BiZr (No. 198) was studied in TASK, where its calculated VBM–CBM gap equals 0.00 eV.
Within PBEsol, the (110) surface of IrFeRuSi (No. 216) (8.3 Å film) is found to have a calculated VBM–CBM gap of 0.00 eV.
Pd3PtLa4 (No. 25) was studied in HISS, where its calculated VBM–CBM gap equals 0.00 eV.
Hf2ZrTiN4 (P3m1) was studied in rev-vdW-DF2, where its calculated VBM–CBM gap equals 0.00 eV.
The (110) surface of ZnAgSc4 (No. 123) (6.9 Å film) was studied in mBEEF, where its calculated VBM–CBM gap equals 0.00 eV.
When bulk FeTe2 (Pnnm) is measured, the band gap is 0.92 eV (thermal gap). Within HSE06, the (001) surface of pyrite-type FeTe2 (Pa-3) (9.3 Å film) is found to have a calculated VBM–CBM gap of 1.58 eV.
The (010) surface of NiZr2Si2 (No. 12) (5.8 Å film) was studied in HSE06, where its calculated VBM–CBM gap equals 0.00 eV.
The (100) surface of Na2FrAsS4 (No. 121) (3.6 Å film) was studied in HSE06, where its calculated VBM–CBM gap equals 3.03 eV.
Within r2SCAN+rVV10, the (010) surface of Al3In2As5 (No. 8) (8.3 Å film) is found to have a calculated VBM–CBM gap of 1.47 eV.
Ni8B3C (No. 89) was studied in LDA, where its calculated VBM–CBM gap equals 0.00 eV.
Within HISS, the (001) surface of Zn3Ni4Mn2 (No. 12) (14.7 Å film) is found to have a calculated VBM–CBM gap of 0.00 eV.
When bulk Cu2HgGeS4 (high-temperature orthorhombic, Pmn21) is measured, the band gap is 1.6 eV. Within HSE06, the (100) surface of stannite Cu2HgGeS4 (I-42m) (13.6 Å film) is found to have a calculated VBM–CBM gap of 0.00 eV.
Within r2SCAN, the (110) surface of Cs2NaTiCl6 (Fm-3m) (10.9 Å film) is found to have a calculated VBM–CBM gap of 0.36 eV.
A 2D slab of TaHfSe2Te2 (No. 12) (2 layers) was studied in r2SCAN+D3(BJ)-ATM, where its calculated VBM–CBM gap equals 0.00 eV.
Bi2AsTe (R-3m) was studied in HSE06, where its calculated VBM–CBM gap equals 0.00 eV.
Co3CsO6 (No. 12) was studied in PBEsol, where its calculated VBM–CBM gap equals 0.00 eV.
Within LDA (VWN), PbGeSe2 (No. 8) is found to have a calculated VBM–CBM gap of 0.29 eV.
The (0001) surface of Nb3C2 (No. 167) (15.0 Å film) was studied in HSE06, where its calculated VBM–CBM gap equals 0.00 eV.
The (100) surface of LaPd5Al2 (I4/mmm) (8.3 Å film) was studied in r2SCAN, where its calculated VBM–CBM gap equals 0.00 eV.
Ni2CoFe2Mn (No. 99) was studied in HSEsol, where its calculated VBM–CBM gap equals 0.00 eV.
Within HSE06, CrGe2 (No. 62) is found to have a calculated VBM–CBM gap of 0.00 eV.
CrTi4N4 (No. 87) was studied in HSE03, where its calculated VBM–CBM gap equals 0.00 eV.
The (010) surface of PdPtTe2Se2 (No. 14) (16.3 Å film) was studied in LDA, where its calculated VBM–CBM gap equals 0.00 eV.
Within HSE06, a (100)-cut slab of Sn4Au3 (about 8 Å thick (on the ordered crystal's own axes), with In for the outermost Sn) is found to have a calculated VBM–CBM gap of 0.00 eV.